Calculated properties

InAl2Sb3(0 1 0) (Imm2, #44), 20.0 Å thick
functional: HSE03
ionization potential: 5.01 eV

NbW2S3Te3 (Cm, #8), free-standing 2D crystal, number of layers: 1
functional: r²SCAN+rVV10
cleavage energy: 0.34 J/m²